First-principles data

Compound & Symmetry & Case & Functional & Remark & Result \\
\hline
monoclinic HfO2 & P21/c, #14 & vacancy–sulfur defect pair (V_{O}–S_{O}), at O sites with 3 Hf neighbors (average 2.08 Å) and 3 Hf neighbors (average 2.08 Å), spin moment 1 μB in the -1 charge state and 0 μB in the -2 charge state & HISS & it has rearranged away from the named sites; one charge is never the lowest (negative U); the host also self-traps holes; such values missed their lab check & emission width at 0 K (hole capture at charge -2) 0.44 eV \\
4H-CSi & - & fluorine–carbon defect pair (F_{i}–C_{Si}), at the h site of Si, total magnetic moment 1 μ_B for q = 0 and 0 μ_B for q = -1, metastable configuration for q = -1 & HISS & one charge is never the lowest (negative U); the pair isn't bound at some charges; such values missed their lab check & emission width at 0 K (hole capture at charge -1) 0.58 eV \\
rock salt MgO & - & substitutional niobium on the magnesium site, total magnetic moment 2 μB for q = +1 and 3 μB for q = 0 & DD-r²SCAN & such values missed their lab check & emission width at 0 K (electron capture at charge +1) 0.78 eV \\
tetragonal O3SrTi & I4/mcm, #140 & substitutional chromium on the titanium site, total magnetic moment 1 μB for q = +1 and 2 μB for q = 0 & DD-r²SCAN & depends on the cell's size; may include a distortion of the host itself; such values missed their lab check & emission width at 0 K (electron capture at charge +1) 0.54 eV \\
beta-Ga2O3 & C2/m, #12 & substitutional molybdenum on the gallium site, at the Ga site with 6 O neighbors (average distance 2.00 Å), spin moment 0 μB in the +3 charge state and 1 μB in the +2 charge state, with the +3 charge state in a metastable structure & HISS & such values missed their lab check & emission width at 0 K (electron capture at charge +3) 0.55 eV \\
beta-N4Si3 & - & vacancy–oxygen defect pair (V_{N}–O_{N}), at N sites with 3 Si neighbors (average 1.73 Å) and 3 Si neighbors (average 1.74 Å), spin moment 0 μB in the -2 charge state and 1 μB in the -3 charge state & HISS & such values missed their lab check & emission width at 0 K (hole capture at charge -3) 0.60 eV \\
HfZrO4 & Pc & C on O's site, on the O site with 2 Hf + 2 Zr neighbours at a mean 2.19 Å, net spin 0 μB at charge +4 and 1 μB at charge +3, in a metastable form at charge +4 & DFT-HSE06 & it has rearranged away from the named sites; such values missed their lab check & emission width at 0 K (electron capture at charge +4) 0.55 eV \\
wurtzite GaN & P63mc, #186 & vacancy–beryllium defect pair (V_{Ga}–Be_{Ga}), total magnetic moment 2 μB for q = 0 and 3 μB for q = -1 & DD-r²SCAN & the same atoms are lower as another defect; may be a broken-symmetry spin state; the spin is unsure; such values missed their lab check & emission width at 0 K (hole capture at charge -1) 0.40 eV \\